| formula | symmetry | measured | method | formation energy [eV/atom] |
|---|---|---|---|---|
| LaIn3 | Pm-3m | formation enthalpy -209 kJ/mol, or -0.542 eV/atom (AuCu3 type, 298 K, calorimetry) | PET-OMAD-S (machine-learned potential) | -0.47 |
| SnBeS2 | P-4m2 | - | DFT-PBEsol | -0.45 |
| GeSiC2 | P-4m2 | - | DFT-PBEsol | 0.07 |
| wurtzite BP | - | BP (phase not stated): formation enthalpy -27.6 kcal/mol (298 K, crystalline, fluorine bomb calorimetry) | DFT (r2SCAN) | -0.48 |